formula	symmetry	functional	remark	result
Sn2GeS6	R-3	r2SCAN+rVV10	-	volume 21.9 Å³ per atom
CoZnAl2	Cmcm	GGA-PBEsol	-	theoretical band gap 0.00 eV
NbPt6Zn	Cmmm	MS-B86bl	doubtful: it includes the strain energy of another functional's geometry	energy of formation -0.58 eV per atom
Y4Ir7Ge6	Im-3m	HSE	-	theoretical band gap 0.00 eV